Simulation summary

gas-phase silylation SiH2Cl2 + SiH2Cl2 → SiHCl2SiHCl2 + H2 / ωB97X-D3(BJ) / entropy of activation at 298 K and 1 bar (singlet pathway, from separated reactants) -154.3 J/(mol K) / ZPE(TS) − ΣZPE(isolated reactants) for the singlet path -2.8 kJ/mol